Calculated properties

At the r2SCAN on r2SCAN+rVV10 geometries level, Sc substituting for Ga paired with an N vacancy at the 180° domain wall on (10-10) in wurtzite GaN (the zigzag inversion boundary IDB*, charge +1, defect at (0.333, 0.667, 0) and (-0.333, 0.333, 0) of the non-polar parent's cell, one defect per 99 Å² of wall, wall moving held flat) (remark: not checked against measurements; uncorrected for its images' field, which can attract the wall) shows a maximum cumulative energy rise as the domain wall passes the defect, easier direction of 3.813 eV and an overall energy barrier for the domain wall to pass the defect, harder direction of 3.829 eV.

At the HSE06 on r2SCAN+rVV10 geometries level, a missing O atom at the (010) 180° domain wall of ferroelectric orthorhombic Hf0.5Zr0.5O2 (space group Pca2₁) (with the tetragonal pattern kept and the polar layers in register, cations ordered in planes that alternate along c, charge +2, defect at (0.25, 0.75, 0.25) of the non-polar parent's cell, 3-fold O site, one defect per 53 Å² of wall, wall moving with oxygen staying in its cation tetrahedron) (remark: not checked against measurements; the wall slides freely from some places; uncorrected for its images' field, which can attract the wall) shows a maximum cumulative energy rise as the domain wall passes the defect, easier direction of 0.636 eV and an overall energy barrier for the domain wall to pass the defect, harder direction of 0.637 eV.

According to LDA on r2SCAN+rVV10 geometries, a co-substituted B/Sc pair on two Al sites at the 180° ferroelectric domain wall parallel to (21-30) in wurtzite AlN (an IDB* with a kink every 2½ cells, whose step moves those kinks, charge 0, defect at (0.333, 0.667, 0) and (-0.667, -0.333, 0) of the non-polar parent's cell, one defect per 82 Å² of wall) (remark: not checked against measurements) has a maximum cumulative energy rise as the domain wall passes the defect, easier direction of 1.216 eV, an overall energy barrier for the domain wall to pass the defect, harder direction of 1.216 eV and a domain-wall propagation barrier in the absence of the defect, at equal wall area of 0.976 eV.

According to LDA on r2SCAN+rVV10 geometries, a co-substituted Mg/Hf pair on two Al sites at the 180° ferroelectric domain wall parallel to (10-10) in wurtzite AlN (the zigzag inversion boundary IDB*, charge 0, defect at (0.333, 0.667, 0) and (-0.667, -0.333, 0) of the non-polar parent's cell, one defect per 93 Å² of wall, wall moving held flat) (remark: not checked against measurements) has a maximum cumulative energy rise as the domain wall passes the defect, easier direction of 3.085 eV, an overall energy barrier for the domain wall to pass the defect, harder direction of 3.168 eV and a domain-wall propagation barrier in the absence of the defect, at equal wall area of 2.976 eV.

At the PBEsol on r2SCAN+rVV10 geometries level, Si on the Hf sublattice at the 180° domain boundary on (100) in polar orthorhombic HfO2 (Pca2_1, No. 29) (with the tetragonal pattern kept and the polar layers in register, charge 0, defect at (0.5, 0, 0.5) of the non-polar parent's cell, one defect per 51 Å² of wall, wall moving with oxygen staying in its cation tetrahedron) (remark: not checked against measurements; the wall slides freely from some places; the fixed cell favours places midway through a step; depends on the cell's width; a well on the path isn't counted) shows a maximum cumulative energy rise as the domain wall passes the defect, easier direction of 1.390 eV and an overall energy barrier for the domain wall to pass the defect, harder direction of 1.392 eV.

According to r2SCAN on r2SCAN+rVV10 geometries, a proton bound to O at the head-to-tail 90° domain wall on (011) in polar orthorhombic (Pca21) HfO2 (a twin that exchanges b and c, by the operation (a,c,b), charge +1, defect at (0.25, 0.75, 0.75) of the non-polar parent's cell, 3-fold O site, one defect per 74 Å² of wall, wall moving with oxygen staying in its cation tetrahedron) (remark: not checked against measurements; the periodic cell distorts the wall's potential step; the wall slides freely from some places; uncorrected for its images' field, which can attract the wall) has a maximum cumulative energy rise as the domain wall passes the defect, easier direction of 0.394 eV and an overall energy barrier for the domain wall to pass the defect, harder direction of 0.635 eV.

At the LDA on r2SCAN+rVV10 geometries level, a missing O atom at the (100) 180° domain wall of ferroelectric orthorhombic HfO2 (space group Pca2₁) (with the tetragonal pattern reversed and the polar layers in register, charge +1, defect at (0.25, 0.75, 0.25) of the non-polar parent's cell, 3-fold O site, one defect per 51 Å² of wall, wall moving with oxygen crossing the cation plane) (remark: not checked against measurements; the wall slides freely from some places; uncorrected for its images' field, which can attract the wall) shows a maximum cumulative energy rise as the domain wall passes the defect, easier direction of 0.702 eV and an overall energy barrier for the domain wall to pass the defect, harder direction of 0.723 eV.

According to r2SCAN on r2SCAN+rVV10 geometries, Al in place of Hf at the 180° domain wall on (010) in polar orthorhombic (Pca21) HfO2 (with the tetragonal pattern kept and the polar layers in register, charge -1, defect at (0, 0, 0) of the non-polar parent's cell, one defect per 53 Å² of wall, wall moving with oxygen staying in its cation tetrahedron) (remark: not checked against measurements; the wall slides freely from some places; uncorrected for its images' field, which can attract the wall) has a maximum cumulative energy rise as the domain wall passes the defect, easier direction of 0.607 eV and an overall energy barrier for the domain wall to pass the defect, harder direction of 0.607 eV.

According to LDA on r2SCAN+rVV10 geometries, an Al_Hf + V_O complex at the (100)-plane 180° domain wall in Pca2₁ orthorhombic Hf0.5Zr0.5O2 (with the tetragonal pattern reversed and the polar layers in register, cations ordered in planes that alternate along c, charge +1, defect at (0, 0, 0) and (-0.25, -0.25, 0.25) of the non-polar parent's cell, 3-fold O site, one defect per 51 Å² of wall, wall moving with oxygen crossing the cation plane) (remark: not checked against measurements; the wall slides freely from some places; a well on the path isn't counted; uncorrected for its images' field, which can attract the wall) has a maximum cumulative energy rise as the domain wall passes the defect, easier direction of 0.991 eV and an overall energy barrier for the domain wall to pass the defect, harder direction of 1.048 eV.

According to LDA on r2SCAN+rVV10 geometries, Y on the Hf sublattice at the 180° domain boundary on (010) in polar orthorhombic HfO2 (Pca2_1, No. 29) (with the tetragonal pattern kept and the polar layers in register, at -1% biaxial strain across the polar axis, charge -1, defect at (0, 0, 0) of the non-polar parent's cell, one defect per 53 Å² of wall, wall moving with oxygen staying in its cation tetrahedron) (remark: not checked against measurements; uncorrected for its images' field, which can attract the wall) has a maximum cumulative energy rise as the domain wall passes the defect, easier direction of 0.431 eV and an overall energy barrier for the domain wall to pass the defect, harder direction of 0.634 eV.

According to PBEsol on r2SCAN+rVV10 geometries, N on the O sublattice at the 180° domain boundary on (010) in polar orthorhombic HfO2 (Pca2_1, No. 29) (with the tetragonal pattern kept and the polar layers in register, at -1% biaxial strain across the polar axis, charge -1, defect at (0.25, 0.75, 0.25) of the non-polar parent's cell, 3-fold O site, one defect per 53 Å² of wall, wall moving with oxygen staying in its cation tetrahedron) (remark: not checked against measurements; the wall slides freely from some places; uncorrected for its images' field, which can attract the wall) has a maximum cumulative energy rise as the domain wall passes the defect, easier direction of 0.475 eV and an overall energy barrier for the domain wall to pass the defect, harder direction of 0.476 eV.

At the LDA on r2SCAN+rVV10 geometries level, Al on the Zr sublattice at the 180° domain boundary on (100) in polar orthorhombic ZrO2 (Pca2_1, No. 29) (with the tetragonal pattern reversed and the polar layers in register, charge -1, defect at (0, 0, 0) of the non-polar parent's cell, one defect per 51 Å² of wall, wall moving with oxygen crossing the cation plane) (remark: not checked against measurements; the wall slides freely from some places; uncorrected for its images' field, which can attract the wall) shows a maximum cumulative energy rise as the domain wall passes the defect, easier direction of 0.404 eV and an overall energy barrier for the domain wall to pass the defect, harder direction of 0.566 eV.

At the HSE06 on r2SCAN+rVV10 geometries level, an Y_Hf + V_O complex at the (100)-plane 180° domain wall in Pca2₁ orthorhombic Hf0.5Zr0.5O2 (with the tetragonal pattern kept and the polar layers in register, cations ordered in planes that alternate along c, charge +1, defect at (0, 0, 0) and (0.25, -0.25, -0.25) of the non-polar parent's cell, 3-fold O site, one defect per 51 Å² of wall, wall moving with oxygen staying in its cation tetrahedron) (remark: not checked against measurements; the wall slides freely from some places; the fixed cell favours places midway through a step; depends on the cell's width; uncorrected for its images' field, which can attract the wall) shows a maximum cumulative energy rise as the domain wall passes the defect, easier direction of 0.778 eV and an overall energy barrier for the domain wall to pass the defect, harder direction of 0.964 eV.

According to r2SCAN on r2SCAN+rVV10 geometries, a vacancy of Pb at the head-to-tail 90° domain wall on (101) in tetragonal PbTiO3 (charge -2, defect at (0, 0, 0) of the non-polar parent's cell, one defect per 89 Å² of wall) (remark: not checked against measurements; the periodic cell distorts the wall's potential step; uncorrected for its images' field, which can attract the wall; a lower bound) has a maximum cumulative energy rise as the domain wall passes the defect, easier direction of 0.161 eV and an overall energy barrier for the domain wall to pass the defect, harder direction of 0.256 eV.

At the r2SCAN on r2SCAN+rVV10 geometries level, (Mg_Ga, O_N) defect pair at the 180° domain wall parallel to (21-30) in hexagonal wurtzite GaN (an IDB* with a kink every 2½ cells, whose step moves those kinks, charge 0, defect at (0.333, 0.667, 0) and (-0.333, 0.333, 0) of the non-polar parent's cell, one defect per 87 Å² of wall) (remark: not checked against measurements) shows a maximum cumulative energy rise as the domain wall passes the defect, easier direction of 1.403 eV, an overall energy barrier for the domain wall to pass the defect, harder direction of 1.435 eV and a domain-wall propagation barrier in the absence of the defect, at equal wall area of 1.135 eV.

At the PBEsol on r2SCAN+rVV10 geometries level, Sc in place of Ti at the head-to-tail 90° domain wall on (101) in tetragonal PbTiO3 (charge -1, defect at (0.5, 0.5, 0.5) of the non-polar parent's cell, one defect per 89 Å² of wall) (remark: not checked against measurements; the periodic cell distorts the wall's potential step; uncorrected for its images' field, which can attract the wall; a lower bound) shows a maximum cumulative energy rise as the domain wall passes the defect, easier direction of 0.165 eV and an overall energy barrier for the domain wall to pass the defect, harder direction of 0.165 eV.

According to PBEsol on r2SCAN+rVV10 geometries, an La_Hf + V_O complex at the (110)-plane 180° domain wall in Pca2₁ orthorhombic Hf0.5Zr0.5O2 (with the tetragonal pattern reversed and the polar layers in register, cations ordered in planes that alternate along c, charge +1, defect at (0, 0, 0) and (0.25, -0.25, 0.25) of the non-polar parent's cell, 3-fold O site, one defect per 74 Å² of wall, wall moving with oxygen crossing the cation plane) (remark: not checked against measurements; the defect changes its form as the wall passes; a layer can be half reversed, so the wall's places are only nominal; depends on the cell's width; a well on the path isn't counted; uncorrected for its images' field, which can attract the wall) has a maximum cumulative energy rise as the domain wall passes the defect, easier direction of 1.258 eV and an overall energy barrier for the domain wall to pass the defect, harder direction of 1.258 eV.